Relaxed structures from a DFT study of NO adsorbed on Ir(111) precovered with 1.9 hfac per nm²

They can include metastable forms and reference structures, such as a clean host or a free molecule. Learned potentials proposed many of the starting structures, and made any amorphous part.

A slab (C15F18H3Ir150NO7), relaxed in rev-vdW-DF2 with the first 100 atoms held:
194
Lattice="13.643 0 0 -6.8215 11.8152 0 0 0 30" pbc="T T F"
Ir 1.364 0.788 6
Ir 4.093 0.788 6
Ir 6.821 0.788 6
Ir 9.55 0.788 6
Ir 12.279 0.788 6
Ir 0 3.151 6
Ir 2.729 3.151 6
Ir 5.457 3.151 6
Ir 8.186 3.151 6
Ir 10.914 3.151 6
Ir -1.364 5.514 6
Ir 1.364 5.514 6
Ir 4.093 5.514 6
Ir 6.822 5.514 6
Ir 9.55 5.514 6
Ir -2.729 7.877 6
Ir 0 7.877 6
Ir 2.729 7.877 6
Ir 5.457 7.877 6
Ir 8.186 7.877 6
Ir -4.093 10.24 6
Ir -1.364 10.24 6
Ir 1.364 10.24 6
Ir 4.093 10.24 6
Ir 6.822 10.24 6
Ir 0 0 8.228
Ir 2.729 0 8.228
Ir 5.457 0 8.228
Ir 8.186 0 8.228
Ir 10.914 0 8.228
Ir -1.364 2.363 8.228
Ir 1.364 2.363 8.228
Ir 4.093 2.363 8.228
Ir 6.822 2.363 8.228
Ir 9.55 2.363 8.228
Ir -2.729 4.726 8.228
Ir 0 4.726 8.228
Ir 2.729 4.726 8.228
Ir 5.457 4.726 8.228
Ir 8.186 4.726 8.228
Ir -4.093 7.089 8.228
Ir -1.364 7.089 8.228
Ir 1.364 7.089 8.228
Ir 4.093 7.089 8.228
Ir 6.821 7.089 8.228
Ir -5.457 9.452 8.228
Ir -2.729 9.452 8.228
Ir 0 9.452 8.228
Ir 2.729 9.452 8.228
Ir 5.457 9.452 8.228
Ir 0 1.575 10.456
Ir 2.729 1.575 10.456
Ir 5.457 1.575 10.456
Ir 8.186 1.575 10.456
Ir 10.914 1.575 10.456
Ir -1.364 3.938 10.456
Ir 1.364 3.938 10.456
Ir 4.093 3.938 10.456
Ir 6.822 3.938 10.456
Ir 9.55 3.938 10.456
Ir -2.729 6.301 10.456
Ir 0 6.301 10.456
Ir 2.729 6.301 10.456
Ir 5.457 6.301 10.456
Ir 8.186 6.301 10.456
Ir -4.093 8.665 10.456
Ir -1.364 8.665 10.456
Ir 1.364 8.665 10.456
Ir 4.093 8.665 10.456
Ir 6.821 8.665 10.456
Ir -5.457 11.027 10.456
Ir -2.729 11.027 10.456
Ir 0 11.027 10.456
Ir 2.729 11.027 10.456
Ir 5.457 11.027 10.456
Ir 1.364 0.788 12.684
Ir 4.093 0.788 12.684
Ir 6.821 0.788 12.684
Ir 9.55 0.788 12.684
Ir 12.279 0.788 12.684
Ir 0 3.151 12.684
Ir 2.729 3.151 12.684
Ir 5.457 3.151 12.684
Ir 8.186 3.151 12.684
Ir 10.914 3.151 12.684
Ir -1.364 5.514 12.684
Ir 1.364 5.514 12.684
Ir 4.093 5.514 12.684
Ir 6.822 5.514 12.684
Ir 9.55 5.514 12.684
Ir -2.729 7.877 12.684
Ir 0 7.877 12.684
Ir 2.729 7.877 12.684
Ir 5.457 7.877 12.684
Ir 8.186 7.877 12.684
Ir -4.093 10.24 12.684
Ir -1.364 10.24 12.684
Ir 1.364 10.24 12.684
Ir 4.093 10.24 12.684
Ir 6.822 10.24 12.684
Ir 2.713 0.007 14.888
Ir 5.459 0.005 14.9
Ir 8.171 0.008 14.915
Ir 10.922 0.003 14.893
Ir -1.36 2.355 14.892
Ir 1.367 2.369 14.907
Ir 4.102 2.381 14.928
Ir 6.815 2.36 14.908
Ir 9.533 2.357 14.896
Ir 0.019 4.732 14.912
Ir 2.732 4.734 14.912
Ir 8.17 4.724 14.926
Ir 10.916 4.719 14.882
Ir -1.35 7.081 14.904
Ir 1.37 7.083 14.899
Ir 4.104 7.074 14.93
Ir 6.825 7.08 14.914
Ir 9.543 7.091 14.9
Ir -2.747 9.445 14.904
Ir 5.48 9.447 14.911
Ir 8.176 9.444 14.934
Ir 0 9.469 14.905
Ir 2.741 9.455 14.88
Ir -6.821 11.814 14.878
Ir 5.458 4.723 14.973
Ir -2.714 6.279 17.043
Ir -1.359 8.661 17.044
Ir 1.374 8.686 17.043
Ir -2.76 11.025 17.048
Ir 2.74 1.549 17.053
Ir 5.442 1.532 17.149
Ir 10.888 1.592 17.067
Ir -1.349 3.917 17.07
Ir 4.087 3.893 17.11
Ir 9.603 3.942 17.057
Ir 6.869 3.953 17.109
Ir -0.034 6.304 17.124
Ir 2.701 6.342 17.146
Ir 5.414 6.317 17.108
Ir 8.234 6.296 17.147
Ir -4.079 8.686 17.128
Ir 4.064 8.713 17.068
Ir 0.015 10.997 17.13
Ir 2.742 11.046 17.071
Ir 5.414 11.017 17.146
Ir -0.014 1.616 17.156
Ir 8.192 1.597 17.193
Ir 1.381 3.929 17.195
Ir 6.796 8.606 17.201
Ir -5.445 11.015 17.16
N 13.618 0.016 18.473
O 7.231 3.569 19.048
O 3.582 3.788 19.048
O 5.587 6.757 19.049
C 7.43 2.204 19.113
C 2.299 4.298 19.118
C 6.662 7.622 19.132
C 6.021 1.551 19.229
C 2.433 5.843 19.229
O 0.131 6.583 19.21
C 7.948 6.751 19.229
O -3.903 8.381 19.211
O -0.321 10.995 19.209
O 13.593 0.05 19.679
C 5.944 0.186 19.716
C 1.285 6.59 19.707
C 9.153 7.396 19.724
H 5.353 2.226 19.784
H 7.72 5.826 19.779
H 3.351 6.091 19.782
F 9.564 2.574 20.144
F 1.631 2.273 20.203
F 5.315 9.297 20.198
C 8.386 1.93 20.293
C 1.602 3.616 20.313
F 8.649 0.609 20.441
F 0.309 4 20.441
C 6.41 8.524 20.357
F 7.466 9.331 20.617
F 3.806 0.325 20.709
F 10.226 5.535 20.691
F 2.524 8.335 20.72
C 1.468 7.513 20.938
C -3.81 6.802 20.981
C -1.752 11.717 20.962
F 0.383 8.262 21.16
F -2.736 7.507 21.349
F -1.79 10.414 21.255
F 7.833 2.365 21.452
F 2.236 3.94 21.468
F 6.207 7.761 21.459
F 5.535 0.579 22.03
F 8.968 6.748 22.011
F 1.726 6.779 22.039

A slab (C15F18H3Ir150NO7), relaxed in rev-vdW-DF2 with the first 100 atoms held:
194
Lattice="13.643 0 0 -6.8215 11.8152 0 0 0 30" pbc="T T F"
Ir 1.364 0.788 6
Ir 4.093 0.788 6
Ir 6.821 0.788 6
Ir 9.55 0.788 6
Ir 12.279 0.788 6
Ir 0 3.151 6
Ir 2.729 3.151 6
Ir 5.457 3.151 6
Ir 8.186 3.151 6
Ir 10.914 3.151 6
Ir -1.364 5.514 6
Ir 1.364 5.514 6
Ir 4.093 5.514 6
Ir 6.822 5.514 6
Ir 9.55 5.514 6
Ir -2.729 7.877 6
Ir 0 7.877 6
Ir 2.729 7.877 6
Ir 5.457 7.877 6
Ir 8.186 7.877 6
Ir -4.093 10.24 6
Ir -1.364 10.24 6
Ir 1.364 10.24 6
Ir 4.093 10.24 6
Ir 6.822 10.24 6
Ir 0 0 8.228
Ir 2.729 0 8.228
Ir 5.457 0 8.228
Ir 8.186 0 8.228
Ir 10.914 0 8.228
Ir -1.364 2.363 8.228
Ir 1.364 2.363 8.228
Ir 4.093 2.363 8.228
Ir 6.822 2.363 8.228
Ir 9.55 2.363 8.228
Ir -2.729 4.726 8.228
Ir 0 4.726 8.228
Ir 2.729 4.726 8.228
Ir 5.457 4.726 8.228
Ir 8.186 4.726 8.228
Ir -4.093 7.089 8.228
Ir -1.364 7.089 8.228
Ir 1.364 7.089 8.228
Ir 4.093 7.089 8.228
Ir 6.821 7.089 8.228
Ir -5.457 9.452 8.228
Ir -2.729 9.452 8.228
Ir 0 9.452 8.228
Ir 2.729 9.452 8.228
Ir 5.457 9.452 8.228
Ir 0 1.575 10.456
Ir 2.729 1.575 10.456
Ir 5.457 1.575 10.456
Ir 8.186 1.575 10.456
Ir 10.914 1.575 10.456
Ir -1.364 3.938 10.456
Ir 1.364 3.938 10.456
Ir 4.093 3.938 10.456
Ir 6.822 3.938 10.456
Ir 9.55 3.938 10.456
Ir -2.729 6.301 10.456
Ir 0 6.301 10.456
Ir 2.729 6.301 10.456
Ir 5.457 6.301 10.456
Ir 8.186 6.301 10.456
Ir -4.093 8.665 10.456
Ir -1.364 8.665 10.456
Ir 1.364 8.665 10.456
Ir 4.093 8.665 10.456
Ir 6.821 8.665 10.456
Ir -5.457 11.027 10.456
Ir -2.729 11.027 10.456
Ir 0 11.027 10.456
Ir 2.729 11.027 10.456
Ir 5.457 11.027 10.456
Ir 1.364 0.788 12.684
Ir 4.093 0.788 12.684
Ir 6.821 0.788 12.684
Ir 9.55 0.788 12.684
Ir 12.279 0.788 12.684
Ir 0 3.151 12.684
Ir 2.729 3.151 12.684
Ir 5.457 3.151 12.684
Ir 8.186 3.151 12.684
Ir 10.914 3.151 12.684
Ir -1.364 5.514 12.684
Ir 1.364 5.514 12.684
Ir 4.093 5.514 12.684
Ir 6.822 5.514 12.684
Ir 9.55 5.514 12.684
Ir -2.729 7.877 12.684
Ir 0 7.877 12.684
Ir 2.729 7.877 12.684
Ir 5.457 7.877 12.684
Ir 8.186 7.877 12.684
Ir -4.093 10.24 12.684
Ir -1.364 10.24 12.684
Ir 1.364 10.24 12.684
Ir 4.093 10.24 12.684
Ir 6.822 10.24 12.684
Ir 0.012 0.003 14.895
Ir 2.725 0.006 14.869
Ir 5.453 0.01 14.909
Ir 8.169 0.01 14.917
Ir 10.916 0 14.888
Ir -1.362 2.364 14.888
Ir 1.372 2.37 14.908
Ir 4.099 2.367 14.95
Ir 6.817 2.365 14.91
Ir 9.534 2.357 14.899
Ir 0.02 4.736 14.917
Ir 2.732 4.728 14.912
Ir 8.167 4.727 14.929
Ir 10.915 4.72 14.879
Ir -1.35 7.082 14.905
Ir 1.368 7.083 14.898
Ir 4.104 7.072 14.929
Ir 6.822 7.081 14.913
Ir 9.541 7.086 14.901
Ir -5.453 9.444 14.928
Ir 5.472 9.443 14.898
Ir -2.751 9.451 14.906
Ir -0.001 9.469 14.902
Ir 2.737 9.457 14.882
Ir 5.454 4.723 14.981
Ir -2.717 6.272 17.044
Ir -1.363 8.663 17.043
Ir 1.386 8.688 17.04
Ir -0.047 1.59 17.073
Ir 2.702 1.557 17.123
Ir 10.92 1.569 17.074
Ir -1.358 3.921 17.071
Ir 4.083 3.893 17.127
Ir 9.607 3.94 17.059
Ir 6.867 3.96 17.112
Ir -0.032 6.303 17.124
Ir 2.7 6.342 17.145
Ir 5.415 6.327 17.114
Ir -4.077 8.647 17.114
Ir 4.062 8.715 17.059
Ir -5.518 11.008 17.148
Ir -2.709 10.998 17.095
Ir 0.011 11 17.131
Ir 2.746 11.047 17.069
Ir 5.459 11.039 17.076
Ir 5.488 1.55 17.155
Ir 8.208 1.607 17.198
Ir 1.38 3.923 17.194
Ir 8.227 6.303 17.158
Ir 6.789 8.651 17.189
N -4.078 11.742 18.451
C 7.457 2.232 19.116
O 7.218 3.585 19.054
O 3.556 3.792 19.068
C 2.278 4.309 19.124
O 5.572 6.828 19.052
C 6.65 7.69 19.117
C 6.057 1.524 19.24
C 2.422 5.856 19.227
O 0.129 6.62 19.202
C 7.928 6.805 19.236
O -3.91 8.412 19.197
O -0.22 10.993 19.218
C 1.279 6.611 19.707
C 9.136 7.442 19.728
O -4.031 11.73 19.662
C 6.114 0.178 19.795
H 5.388 2.181 19.816
H 7.683 5.893 19.8
H 3.341 6.098 19.782
F 5.267 9.365 20.135
F 1.475 2.31 20.186
F 9.556 2.736 20.155
C 8.438 1.99 20.284
C 1.549 3.649 20.316
C 6.402 8.65 20.3
F 8.812 0.693 20.38
F 0.286 4.12 20.465
F 7.423 9.524 20.471
F 10.24 5.609 20.709
F 2.454 8.415 20.68
C 1.465 7.524 20.944
C -3.829 6.867 20.995
F 0.348 8.2 21.233
F -1.914 10.529 21.235
C -1.215 11.676 21.232
F -2.777 7.598 21.374
F 7.855 2.335 21.46
F 2.216 3.909 21.467
F 6.271 7.948 21.452
F 4.831 0.848 21.71
F 1.829 6.798 22.018
F 8.939 6.79 22.016
F -0.156 11.525 22.055

A slab (C15F18H3Ir150NO7), relaxed in rev-vdW-DF2 with the first 100 atoms held:
194
Lattice="13.643 0 0 -6.8215 11.8152 0 0 0 30" pbc="T T F"
Ir 1.364 0.788 6
Ir 4.093 0.788 6
Ir 6.821 0.788 6
Ir 9.55 0.788 6
Ir 12.279 0.788 6
Ir 0 3.151 6
Ir 2.729 3.151 6
Ir 5.457 3.151 6
Ir 8.186 3.151 6
Ir 10.914 3.151 6
Ir -1.364 5.514 6
Ir 1.364 5.514 6
Ir 4.093 5.514 6
Ir 6.822 5.514 6
Ir 9.55 5.514 6
Ir -2.729 7.877 6
Ir 0 7.877 6
Ir 2.729 7.877 6
Ir 5.457 7.877 6
Ir 8.186 7.877 6
Ir -4.093 10.24 6
Ir -1.364 10.24 6
Ir 1.364 10.24 6
Ir 4.093 10.24 6
Ir 6.822 10.24 6
Ir 0 0 8.228
Ir 2.729 0 8.228
Ir 5.457 0 8.228
Ir 8.186 0 8.228
Ir 10.914 0 8.228
Ir -1.364 2.363 8.228
Ir 1.364 2.363 8.228
Ir 4.093 2.363 8.228
Ir 6.822 2.363 8.228
Ir 9.55 2.363 8.228
Ir -2.729 4.726 8.228
Ir 0 4.726 8.228
Ir 2.729 4.726 8.228
Ir 5.457 4.726 8.228
Ir 8.186 4.726 8.228
Ir -4.093 7.089 8.228
Ir -1.364 7.089 8.228
Ir 1.364 7.089 8.228
Ir 4.093 7.089 8.228
Ir 6.821 7.089 8.228
Ir -5.457 9.452 8.228
Ir -2.729 9.452 8.228
Ir 0 9.452 8.228
Ir 2.729 9.452 8.228
Ir 5.457 9.452 8.228
Ir 0 1.575 10.456
Ir 2.729 1.575 10.456
Ir 5.457 1.575 10.456
Ir 8.186 1.575 10.456
Ir 10.914 1.575 10.456
Ir -1.364 3.938 10.456
Ir 1.364 3.938 10.456
Ir 4.093 3.938 10.456
Ir 6.822 3.938 10.456
Ir 9.55 3.938 10.456
Ir -2.729 6.301 10.456
Ir 0 6.301 10.456
Ir 2.729 6.301 10.456
Ir 5.457 6.301 10.456
Ir 8.186 6.301 10.456
Ir -4.093 8.665 10.456
Ir -1.364 8.665 10.456
Ir 1.364 8.665 10.456
Ir 4.093 8.665 10.456
Ir 6.821 8.665 10.456
Ir -5.457 11.027 10.456
Ir -2.729 11.027 10.456
Ir 0 11.027 10.456
Ir 2.729 11.027 10.456
Ir 5.457 11.027 10.456
Ir 1.364 0.788 12.684
Ir 4.093 0.788 12.684
Ir 6.821 0.788 12.684
Ir 9.55 0.788 12.684
Ir 12.279 0.788 12.684
Ir 0 3.151 12.684
Ir 2.729 3.151 12.684
Ir 5.457 3.151 12.684
Ir 8.186 3.151 12.684
Ir 10.914 3.151 12.684
Ir -1.364 5.514 12.684
Ir 1.364 5.514 12.684
Ir 4.093 5.514 12.684
Ir 6.822 5.514 12.684
Ir 9.55 5.514 12.684
Ir -2.729 7.877 12.684
Ir 0 7.877 12.684
Ir 2.729 7.877 12.684
Ir 5.457 7.877 12.684
Ir 8.186 7.877 12.684
Ir -4.093 10.24 12.684
Ir -1.364 10.24 12.684
Ir 1.364 10.24 12.684
Ir 4.093 10.24 12.684
Ir 6.822 10.24 12.684
Ir 2.721 0.006 14.879
Ir 5.46 0.008 14.899
Ir 8.173 0.012 14.915
Ir 10.92 0.007 14.893
Ir 13.635 0.006 14.897
Ir -1.363 2.365 14.878
Ir 1.358 2.385 14.912
Ir 4.099 2.38 14.93
Ir 6.814 2.363 14.909
Ir 9.543 2.36 14.906
Ir 0.014 4.721 14.931
Ir 2.733 4.736 14.915
Ir 8.166 4.727 14.928
Ir 10.917 4.71 14.887
Ir -1.348 7.077 14.904
Ir 1.368 7.082 14.899
Ir 4.104 7.073 14.926
Ir 6.827 7.083 14.908
Ir 9.546 7.088 14.899
Ir -2.743 9.443 14.904
Ir 5.47 9.44 14.895
Ir 8.186 9.433 14.917
Ir 0.001 9.469 14.905
Ir 2.735 9.457 14.883
Ir 5.46 4.725 14.972
Ir -2.712 6.277 17.046
Ir -1.367 8.669 17.044
Ir 1.377 8.69 17.043
Ir -2.749 11.025 17.045
Ir 2.701 1.528 17.061
Ir 5.436 1.529 17.148
Ir 4.098 3.893 17.105
Ir -1.359 3.954 17.15
Ir 6.863 3.962 17.108
Ir 9.568 3.963 17.051
Ir -0.027 6.309 17.13
Ir 2.707 6.35 17.146
Ir 5.423 6.333 17.109
Ir -4.075 8.696 17.13
Ir 4.064 8.713 17.06
Ir -5.481 11.031 17.074
Ir 0.008 10.999 17.129
Ir 2.737 11.049 17.073
Ir 5.454 10.994 17.068
Ir 0.036 1.543 17.157
Ir 10.884 1.545 17.153
Ir 8.189 1.598 17.195
Ir 1.429 3.946 17.206
Ir 8.228 6.314 17.152
Ir 6.797 8.659 17.19
N 12.277 2.333 18.469
O 7.204 3.576 19.046
O 3.647 3.833 19.049
O 5.575 6.835 19.049
C 7.412 2.213 19.114
C 2.358 4.32 19.134
C 6.654 7.695 19.113
C 6.007 1.545 19.225
C 2.454 5.874 19.228
O 0.142 6.588 19.214
C 7.932 6.807 19.229
O -3.907 8.415 19.211
O -0.301 10.999 19.216
C 5.963 0.185 19.73
O 12.256 2.302 19.676
C 1.282 6.567 19.738
C 9.136 7.443 19.733
H 5.336 2.216 19.782
H 7.682 5.894 19.79
H 3.366 6.143 19.784
F 1.607 2.307 20.203
F 9.481 2.686 20.215
F 5.25 9.332 20.16
C 8.352 1.956 20.309
C 6.412 8.657 20.295
F 8.701 0.651 20.419
C 1.715 3.643 20.362
F 7.409 9.565 20.429
F 0.484 4.141 20.629
F -3.179 5.718 20.619
F -3.027 11.678 20.579
F 2.171 8.52 20.694
C -3.822 6.857 20.992
C 1.428 7.428 21.015
C -1.725 11.69 20.976
F 7.741 2.306 21.47
F 2.48 3.855 21.461
F -2.925 7.704 21.507
F 0.244 7.838 21.48
F 6.342 7.962 21.458
F -1.429 10.497 21.5
F 5.233 0.818 21.923
F 8.922 6.538 21.939
F 2.072 6.754 21.986

A slab (C15F18H3Ir150NO7), relaxed in rev-vdW-DF2 with the first 100 atoms held:
194
Lattice="13.643 0 0 -6.8215 11.8152 0 0 0 30" pbc="T T F"
Ir 1.364 0.788 6
Ir 4.093 0.788 6
Ir 6.821 0.788 6
Ir 9.55 0.788 6
Ir 12.279 0.788 6
Ir 0 3.151 6
Ir 2.729 3.151 6
Ir 5.457 3.151 6
Ir 8.186 3.151 6
Ir 10.914 3.151 6
Ir -1.364 5.514 6
Ir 1.364 5.514 6
Ir 4.093 5.514 6
Ir 6.822 5.514 6
Ir 9.55 5.514 6
Ir -2.729 7.877 6
Ir 0 7.877 6
Ir 2.729 7.877 6
Ir 5.457 7.877 6
Ir 8.186 7.877 6
Ir -4.093 10.24 6
Ir -1.364 10.24 6
Ir 1.364 10.24 6
Ir 4.093 10.24 6
Ir 6.822 10.24 6
Ir 0 0 8.228
Ir 2.729 0 8.228
Ir 5.457 0 8.228
Ir 8.186 0 8.228
Ir 10.914 0 8.228
Ir -1.364 2.363 8.228
Ir 1.364 2.363 8.228
Ir 4.093 2.363 8.228
Ir 6.822 2.363 8.228
Ir 9.55 2.363 8.228
Ir -2.729 4.726 8.228
Ir 0 4.726 8.228
Ir 2.729 4.726 8.228
Ir 5.457 4.726 8.228
Ir 8.186 4.726 8.228
Ir -4.093 7.089 8.228
Ir -1.364 7.089 8.228
Ir 1.364 7.089 8.228
Ir 4.093 7.089 8.228
Ir 6.821 7.089 8.228
Ir -5.457 9.452 8.228
Ir -2.729 9.452 8.228
Ir 0 9.452 8.228
Ir 2.729 9.452 8.228
Ir 5.457 9.452 8.228
Ir 0 1.575 10.456
Ir 2.729 1.575 10.456
Ir 5.457 1.575 10.456
Ir 8.186 1.575 10.456
Ir 10.914 1.575 10.456
Ir -1.364 3.938 10.456
Ir 1.364 3.938 10.456
Ir 4.093 3.938 10.456
Ir 6.822 3.938 10.456
Ir 9.55 3.938 10.456
Ir -2.729 6.301 10.456
Ir 0 6.301 10.456
Ir 2.729 6.301 10.456
Ir 5.457 6.301 10.456
Ir 8.186 6.301 10.456
Ir -4.093 8.665 10.456
Ir -1.364 8.665 10.456
Ir 1.364 8.665 10.456
Ir 4.093 8.665 10.456
Ir 6.821 8.665 10.456
Ir -5.457 11.027 10.456
Ir -2.729 11.027 10.456
Ir 0 11.027 10.456
Ir 2.729 11.027 10.456
Ir 5.457 11.027 10.456
Ir 1.364 0.788 12.684
Ir 4.093 0.788 12.684
Ir 6.821 0.788 12.684
Ir 9.55 0.788 12.684
Ir 12.279 0.788 12.684
Ir 0 3.151 12.684
Ir 2.729 3.151 12.684
Ir 5.457 3.151 12.684
Ir 8.186 3.151 12.684
Ir 10.914 3.151 12.684
Ir -1.364 5.514 12.684
Ir 1.364 5.514 12.684
Ir 4.093 5.514 12.684
Ir 6.822 5.514 12.684
Ir 9.55 5.514 12.684
Ir -2.729 7.877 12.684
Ir 0 7.877 12.684
Ir 2.729 7.877 12.684
Ir 5.457 7.877 12.684
Ir 8.186 7.877 12.684
Ir -4.093 10.24 12.684
Ir -1.364 10.24 12.684
Ir 1.364 10.24 12.684
Ir 4.093 10.24 12.684
Ir 6.822 10.24 12.684
Ir 2.721 0.006 14.879
Ir 5.46 0.008 14.899
Ir 8.173 0.011 14.913
Ir 10.92 0.007 14.893
Ir 13.636 0.006 14.897
Ir -1.363 2.365 14.879
Ir 1.358 2.385 14.912
Ir 4.099 2.38 14.93
Ir 6.813 2.362 14.91
Ir 9.543 2.36 14.906
Ir 0.014 4.722 14.93
Ir 2.733 4.736 14.915
Ir 8.166 4.727 14.928
Ir 10.917 4.709 14.888
Ir -1.349 7.077 14.904
Ir 1.368 7.082 14.899
Ir 4.104 7.073 14.925
Ir 6.827 7.083 14.909
Ir 9.545 7.088 14.9
Ir -2.743 9.443 14.905
Ir 5.47 9.44 14.895
Ir 8.186 9.433 14.916
Ir 0 9.468 14.905
Ir 2.736 9.456 14.883
Ir 5.46 4.725 14.973
Ir -2.712 6.277 17.046
Ir -1.368 8.669 17.044
Ir 1.377 8.69 17.042
Ir -2.751 11.025 17.045
Ir 2.701 1.528 17.062
Ir 5.435 1.529 17.149
Ir 4.097 3.893 17.107
Ir 6.863 3.96 17.11
Ir 9.568 3.962 17.052
Ir -0.027 6.309 17.13
Ir 5.423 6.333 17.11
Ir 2.709 6.351 17.145
Ir -4.076 8.697 17.129
Ir 4.065 8.712 17.059
Ir -5.481 11.031 17.074
Ir 0.01 10.999 17.127
Ir 2.737 11.049 17.073
Ir 5.454 10.995 17.067
Ir 0.036 1.544 17.156
Ir 10.884 1.544 17.152
Ir 8.189 1.595 17.193
Ir 1.428 3.949 17.204
Ir -1.359 3.954 17.151
Ir 8.227 6.312 17.153
Ir 6.799 8.66 17.187
N 12.277 2.332 18.469
O 7.214 3.571 19.045
O 3.637 3.828 19.05
O 5.572 6.848 19.047
C 7.413 2.204 19.114
C 2.35 4.324 19.132
C 6.657 7.702 19.113
C 6.009 1.549 19.229
C 2.459 5.874 19.229
O 0.151 6.604 19.213
C 7.925 6.806 19.232
O -3.903 8.403 19.208
O -0.309 10.999 19.21
C 5.933 0.182 19.709
O 12.257 2.298 19.676
C 1.298 6.595 19.723
C 9.148 7.418 19.716
H 5.336 2.223 19.78
H 7.67 5.892 19.788
H 3.375 6.14 19.779
F 5.273 9.369 20.142
F 1.578 2.318 20.199
F 9.502 2.635 20.197
C 8.352 1.942 20.31
C 6.418 8.668 20.292
F 8.663 0.63 20.44
C 1.697 3.653 20.358
F 7.432 9.554 20.44
F 0.469 4.161 20.619
F 10.069 5.492 20.726
F 2.421 8.415 20.72
F 3.823 0.419 20.758
C -1.771 11.696 20.947
C -3.81 6.805 20.962
C 1.47 7.483 20.981
F -1.908 10.38 21.145
F -2.648 7.406 21.236
F 0.336 8.11 21.308
F 7.756 2.333 21.464
F 2.459 3.861 21.46
F 6.315 7.972 21.451
F 1.882 6.743 22.028
F 9.025 6.902 22.037
F 5.59 0.435 22.051
